First-principles data

Compound, Method, Remark, Result
"Hf-Si-La-Y-O-N glass (cation ratio Hf:Si:La:Y = 47:24:17:12, N/(N+O) = 0.12)", r2SCAN with HSE06's shift, a learned potential made the glass, theoretical Tauc optical gap 4.396 eV; refractive index at a wavelength of 633 nm 2.020
"Si-Al-O-N glass (cation ratio Si:Al = 66:34, N/(N+O) = 0.65)", r2SCAN with HSE06's shift, a learned potential made the glass, theoretical Tauc optical gap 4.869 eV; refractive index at a wavelength of 633 nm 1.898
amorphous Hf64Si22Zr14 oxide, r2SCAN with HSE06's shift, a learned potential made the glass, theoretical Tauc optical gap 5.417 eV; refractive index at a wavelength of 633 nm 1.988
"Al-Hf-Y-O-N glass (cation ratio Al:Hf:Y = 34:34:32, N/(N+O) = 0.32)", r2SCAN with HSE06's shift, a learned potential made the glass, theoretical Tauc optical gap 3.883 eV; refractive index at a wavelength of 633 nm 2.124
AlTiHfOx glass (Al:Ti:Hf = 59:32:9), r2SCAN with HSE06's shift, a learned potential made the glass, theoretical Tauc optical gap 4.321 eV; refractive index at a wavelength of 633 nm 1.945
amorphous Al53P26Na21 oxide, r2SCAN with HSE06's shift, a learned potential made the glass, theoretical Tauc optical gap 6.221 eV; refractive index at a wavelength of 633 nm 1.542
"As–Sb–Te glass (38 at.% As, 23 at.% Sb and 39 at.% Te)", r2SCAN with HSE06's shift, "a learned potential made the glass; this method failed a lab check: Tauc gap, between like materials", theoretical Tauc optical gap 0.650 eV
ZrYLaOx glass (Zr:Y:La = 37:33:30), r2SCAN with HSE06's shift, a learned potential made the glass, theoretical Tauc optical gap 5.215 eV; refractive index at a wavelength of 633 nm 2.084